| crystal | space group | system | functional | minimum O–Te interatomic distance in charge state 0 [Å] | minimum O–Sb interatomic distance in charge state -2 [Å] |
|---|---|---|---|---|---|
| rhombohedral Sb2Te3 | R-3m | interstitial O | r²SCAN+rVV10 | 1.96 | 2.14 |